Calculations on Ag₃InGa₂Se₆ in #12 with PET-OMAD-S (machine-learned potential) yield an atomic volume of 20.3 Å3/atom. Calculations on HfZrIBr3Cl2 in P1 with rev-vdW-DF2 yield a formation energy from the elements of -1.65 eV atom⁻¹.